1. tetragonal Mg₂YGe₂ [I4/mmm, tetragonal]: optB88-vdW near-Fermi-level density of states (DOS, window half-width ≈ 0.4 eV) 0.389 states/eV per atom